amorphous SiO2 surface bearing 4.1 OH groups per nm², tetrakis(dimethylamido)titanium adsorbed on a full inhibitor layer of acetic acid (bound by AcOH + OH* → C2H3O2* + H2O; 3.4 per nm²), less one molecule per cell,, 1.45 nm² cell; transition-state theory on rev-vdW-DF2//r²SCAN+rVV10 (remark: not checked against measurements; one patch of a glass that a learned potential made; the slab has a lower form; with estimated vibrations); log10 of the first-order rate constant for molecular desorption in s⁻¹ at 150 °C 11.8